1. SiO2 layer on the (001) surface of silicon, Si dangling bond (backed by three Si, a model of the Pb1 centre) with Sb in place of the Si (charge 0; 0.3 Å into the Si from the interface; nearest its centre are Sb at 0.0 Å, Si at 2.6 Å and Si at 2.6 Å) in a stack: PBEsol on HSE06 geometries (remark: atoms' shifts narrowly missed their lab check; one small model of the interface) defect-induced initial-state Si 2p core-level shift for one atom 3.7 Å from the defect center 0.02 eV, defect-induced initial-state Si 2p core-level shift for one atom 3.9 Å from the defect center -0.03 eV, change in Si 2p binding energy on introducing the defect (initial-state model, 3-atom average at 4.0 Å from the defect centre) 0.00 eV, change in O 1s binding energy on introducing the defect (initial-state model, 2-atom average at 4.0 Å from the defect centre) -0.01 eV
2. Si4O5N2 layer on the (001) surface of silicon, O vacancy with added H (charge 0; spin moment 1 μB; 0.3 Å into the amorphous Si4O5N2 from the interface; nearest its centre are H at 0.3 Å, Si at 1.5 Å and Si at 2.1 Å) in a stack: PBEsol on HSE06 geometries (remark: atoms' shifts narrowly missed their lab check; one small model of the interface) defect-induced initial-state Si 2p core-level shift for one atom 1.5 Å from the defect center -0.33 eV, defect-induced initial-state Si 2p core-level shift for one atom 2.1 Å from the defect center -0.59 eV, change in O 1s binding energy on introducing the defect (initial-state model, 2-atom average at 2.5 Å from the defect centre) 0.13 eV, defect-induced initial-state N 1s core-level shift for one atom 2.8 Å from the defect center -0.10 eV, defect-induced initial-state N 1s core-level shift for one atom 3.0 Å from the defect center 0.10 eV, defect-induced initial-state Si 2p core-level shift for one atom 3.1 Å from the defect center 0.17 eV
3. Si3N4 layer on the (001) surface of silicon, N vacancy (charge +1; 4.3 Å into the amorphous Si3N4 from the interface; nearest its centre are Si at 1.6 Å, Si at 1.7 Å and Si at 2.6 Å) in a stack: PBEsol on HSE06 geometries (remark: atoms' shifts narrowly missed their lab check; one small model of the interface) initial-state Si 2p core-electron binding energy shift (ΔCEBE) induced by the defect on one atom lying 3.3 Å from its centre, the higher in value of 2 classes at that radius 0.77 eV, initial-state Si 2p core-level shift (CLS) in binding energy due to the defect for a single atom at 3.6 Å from its centre (lower in value of 2 inequivalent sites there) 0.18 eV, initial-state Si 2p core-electron binding energy shift (ΔCEBE) induced by the defect on one atom lying 3.6 Å from its centre, the higher in value of 2 classes at that radius 0.33 eV, defect-induced initial-state N 1s core-level shift for one atom 3.6 Å from the defect center 1.24 eV